optB88-vdW run on ordered AgBTe₀.₅Se₁.₅ [C2, no. 5] (remark: doubtful: it includes the strain energy of another functional's geometry) finished: formation energy = 0.02 eV/atom